## OH/H-terminated Si(100)-(2×1) (one of each per dimer, all OH on the same side of the dimer row), C atom (in C3H6O2; bonded to 2 H and 2 C) of reacted EtCOOH (inserted into a surface Si-Si bond), at a coverage of 0.85/nm²
PBEsol ΔSCF on r2SCAN+rVV10 geometries results
remark: not checked against measurements; other products may be lower
core-level C 1s binding-energy shift (relative to C bonded to 2 H and 2 C in gaseous EtCOOH): -1.94 eV

## amorphous In-Ga-Zn oxide (In:Ga:Zn = 2:1:1), Ga atom (bonded to 6 O at 1.90 to 2.27 Å), defect-free, quenched sample 3
r2SCAN with semicore states results
remark: such values missed their lab check; a learned potential made the glass
quadrupole coupling C_Q of ⁷¹Ga: 10.7 MHz

## zinc-blende AsGa in #216, phosphorus atom occupying an arsenic lattice site (PAs), neutral defects at 1e20 cm⁻³
r2SCAN + T-matrix and Boltzmann transport results
remark: this method missed its lab check
lattice thermal conductivity at 300 K (free paths limited by boundaries to 20 nm): 6.69 W/(m K)
lattice thermal conductivity at 300 K (free paths limited by boundaries to 100 nm): 14.6 W/(m K)
lattice thermal conductivity at 300 K (free paths limited by boundaries to 1000 nm): 27.1 W/(m K)

## electron-impact cracking of SeOCl gas to SeO⁺ + Cl + 2e⁻
CCSD(T)//ωB97X-D3(BJ) results
remark: not checked against measurements
thermochemical threshold energy at 0 K: 12.10 eV

## O2_ads → 2 O_ads on Rh(111) (preadsorbed acac, 1.9 nm⁻²), 1.57 nm² cell, acac: acetylacetonate
harmonic transition-state theory on rev-vdW-DF2 results
remark: this method missed its lab check on clean surfaces' barriers
log10 of the forward rate constant in s⁻¹ (200 °C): 12.3
log10 of the forward rate constant in s⁻¹ (300 °C): 12.4
log10 of the forward rate constant in s⁻¹ (400 °C): 12.5
log10 of the backward rate constant in s⁻¹ (300 °C, per site at unit coverages): -9.4

## monoclinic ZrO2 in P21/c, Al on Zr's site, charge 0, spin 1/2, about C1 symmetry, nucleus: O with 3 Zr at 2.03 to 2.18 Å, 2.98 Å from the atom with the most spin
hybrid DFT (HSE06) results
remark: a lower, rearranged state exists
isotropic ¹⁷O hyperfine coupling a: -3.24 MHz
axial ¹⁷O hyperfine coupling b (A∥ = a + 2b): -3.53 MHz
quadrupole coupling eQVzz/h of ¹⁷O: -0.92 MHz
field-gradient asymmetry η: 0.60
net spin on the atom (in its Voronoi cell): 0.019 electrons
net s spin on the atom (in its PAW sphere): 0.001 electrons

## zinc-blende BN, nitrogen vacancy (VN), charge -1, atom: N with 4 B at 1.54 to 1.56 Å, 2.6 Å from the defect
HSE06 ΔSCF on r2SCAN geometries results
remark: such values missed their lab check
core-level N 1s binding-energy shift (relative to the perfect crystal): -0.83 eV

## AlN (aluminum nitride) in #186, WZ structure, constant hydrostatic P = 4 GPa, tension ∥ [2-1-10], other σij relaxed, σ and ε referenced to the hydrostatic state at P
DFT (r2SCAN) results
transverse strain (along [0001], at 15% tensile strain): -5.4 %
transverse strain (along [0001], at 16.2% tensile strain): -7.1 %

## O/TiN(111) (1 ML in bulk-continuation N sites, 1/3 of the O present as OH), F atom (bonded to Ti of the surface; one of 2 alike) of reacted F2 (split into 2 × F (on Ti)), at a coverage of 1.08/nm²
PBEsol ΔSCF on r2SCAN+rVV10 geometries results
remark: not checked against measurements; an idealized termination; other products may be lower
core-level F 1s binding-energy shift (relative to F bonded to F in gaseous F2, after adding the adsorbate-free surface's work function): -8.57 eV

## CCCCC(a) → CCC(a) + C2(a) at the Al-terminated Al3Ti(110) surface
optB88-vdW//rev-vdW-DF2 results
remark: not checked against measurements
reaction energy (each species adsorbed separately): -0.68 eV

## amorphous In-Ga-Zn oxide (In:Ga:Zn = 1:1:4), O atom (bonded to 2 In and 2 Zn; 2.84 Å from the defect) at interstitial H (charge -1; as H on metal; nearest metals In at 1.8 Å, In at 2.0 Å, Zn at 3.0 Å, Zn at 3.0 Å and Zn at 3.2 Å)
DFT (r2SCAN) results
remark: such values missed their lab check; a learned potential made the glass; usually not the lowest form at this charge; includes a lasting rearrangement of the glass
quadrupole coupling C_Q of ¹⁷O: 2.15 MHz
field-gradient asymmetry η: 0.53

## SiO2 on Si(001) under 1.5% biaxial tension, O atom (bonded to 2 Si at 1.63 to 1.65 Å with an angle of 132°; 3.1 Å from the defect's centre; 1.4 Å into the amorphous SiO2 from the interface) at a Si dangling bond (backed by three Si, a centre of the Pb family) (charge 0; spin moment 1 μB; 0.9 Å into the Si from the interface) in a stack
PBEsol ΔSCF on HSE06 geometries results
remark: atoms' shifts narrowly missed their lab check; one small model of the interface; the mean of any spin-split line
core-level O 1s binding-energy shift (relative to the mean line inside the amorphous SiO2 without the defect): -0.93 eV